PBEsol on HSE06 geometries predicts that substitutional Al on the Sn site in cassiterite (stannic oxide) (charge +1, spin 1, about C1 symmetry, nucleus: Sn with 6 O at 2.03 to 2.23 Å, 2.23 Å from the atom with the most spin) (remark: not a gapped ground state in this method; the isotropic part lacks core polarization) has a Fermi contact term of the ¹¹⁹Sn hyperfine interaction of 81.7 MHz and a ¹¹⁹Sn dipolar hyperfine coupling T (A∥ = a_iso + 2T) of 2.15 MHz.